At the r2SCAN meta-GGA level, the (103) surface plane of platinum tin antimonide Pt2SnSb (space group Pmmn, no. 59) shows a γ_surf of 0.87 J m⁻².
At the r2SCAN meta-GGA level, the (210) surface plane of Sc-Ni-Al compound ScNiAl (space group Pnma, no. 62) (spin polarisation off) shows a γ_surf of 1.59 J m⁻².
At the r2SCAN meta-GGA level, the (102) surface of CeHf3O8 (space group P-1) shows a γ_surf of 1.26 J m⁻².
At the r2SCAN meta-GGA level, the (010) surface plane of Mg-Cu compound Mg2Cu (space group Fddd, no. 70) shows a γ_surf of 1.12 J m⁻².
According to r2SCAN meta-GGA, the (110) surface plane of Zr-Cu-Zn compound Zr5Cu16Zn3 (space group P-43m, no. 215) has a γ_surf of 1.74 J m⁻².
At the r2SCAN meta-GGA level, the (100) surface plane of InAs3O9 (space group P-1, no. 2) shows a γ_surf of 0.72 J m⁻².
According to r²SCAN+rVV10, the (100) surface of LiLa3SnTe3 (space group Pm-3m) has a γ_surf of 0.56 J m⁻².
At the r2SCAN meta-GGA level, the (01-12) surface plane of Al3O3N (space group R-3m, no. 166) (remark: may be polar) shows a γ_surf of 1.98 J m⁻².
At the r2SCAN meta-GGA level, the (010) surface plane of sodium zirconium nitride NaZr2N3 (space group Immm, no. 71) shows a γ_surf of 0.92 J m⁻².
According to r2SCAN meta-GGA, the (001) surface plane of rhodium tin chloride RhSnCl5 (space group P2_1/c, no. 14) has a γ_surf of 0.02 J m⁻².
According to r2SCAN meta-GGA, the (010) surface plane of Sc-Zr-Ti-Al compound Sc4Zr2Ti3Al19 (space group Pmmm, no. 47) has a γ_surf of 1.72 J m⁻².
At the r2SCAN meta-GGA level, the (0001) surface of InSe (space group R-3m) shows a γ_surf of 0.01 J m⁻².
At the r2SCAN meta-GGA level, the (100) surface plane of cadmium palladium selenide Cd20PdSe21 (space group C2/m, no. 12) shows a γ_surf of 0.45 J m⁻².
According to r²SCAN+rVV10, the (201) surface of LiAl5Sb4Te2 (space group C2) has a γ_surf of 0.67 J m⁻².
At the r2SCAN meta-GGA level, the (210) surface of Sr2Ru2O7 (space group Fd-3m) shows a γ_surf of 1.14 J m⁻².
According to r2SCAN meta-GGA, the (0001) surface plane of ruthenium boride Ru8B3 (space group P6_3/mmc, no. 194) has a γ_surf of 2.62 J m⁻².
At the r2SCAN meta-GGA level, the (111) surface plane of thulium rhodium germanide Tm4Rh7Ge6 (space group Im-3m, no. 229) shows a γ_surf of 1.61 J m⁻².
At the r2SCAN meta-GGA level, the (211) surface plane of calcium rhodium germanide CaRhGe3 (space group Pm-3n, no. 223) shows a γ_surf of 1.01 J m⁻².
At the r²SCAN+rVV10 level, the (100) surface of rock-salt SrS (space group Fm-3m) shows a γ_surf of 0.57 J m⁻².
According to r2SCAN meta-GGA, the (511) surface of SnTe2 (space group Pa-3) has a γ_surf of 0.15 J m⁻².
According to r²SCAN+rVV10, the (001) surface plane of Rb2GeCl4 (space group Pnma, no. 62) (same orientation, cut at a different position) has a γ_surf of 0.22 J m⁻².
At the r2SCAN meta-GGA level, the (111) surface plane of lithium zinc vanadium sulfide Li3Zn4VS8 (space group P-4, no. 81) shows a γ_surf of 0.49 J m⁻².
At the r2SCAN meta-GGA level, the (211) surface of YNi4As2 (space group P42/mnm) (no spin) shows a γ_surf of 1.40 J m⁻².
At the r²SCAN+U level, the (110) surface plane of hollandite BaTi6O12 (space group I4/m, no. 87) shows a γ_surf of 0.80 J m⁻².
At the GGA-PBEsol level, the (410) surface plane of barium palladium silicide BaPdSi (space group P2_13, no. 198) shows a γ_surf of 1.05 J m⁻².
At the GGA-PBEsol level, the (001) surface plane of calcium zirconium nitride CaZr2N3 (space group I4/mmm, no. 139) shows a γ_surf of 1.04 J m⁻².
At the r2SCAN meta-GGA level, the (001) surface of W2NiRu (space group Pmmn) (no spin) shows a γ_surf of 2.59 J m⁻².
According to r2SCAN meta-GGA, the (111) surface plane of dysprosium uranium oxide DyUO4 (space group Fd-3m, no. 227) (remark: may be polar) has a γ_surf of 0.97 J m⁻².
At the r2SCAN meta-GGA level, the (130) surface plane of Pt-Al compound PtAl3 (space group Cmcm, no. 63) shows a γ_surf of 1.20 J m⁻².
At the GGA-PBEsol level, the (211) surface plane of rock salt scandium(II) oxide shows a γ_surf of 1.42 J m⁻².
At the r2SCAN meta-GGA level, the (100) surface plane of CdZnIn4Se4S4 (space group F-43m, no. 216) shows a γ_surf of 0.46 J m⁻².
According to r2SCAN meta-GGA, the (01-12) surface of Pd20Te7 (space group R-3) has a γ_surf of 0.84 J m⁻².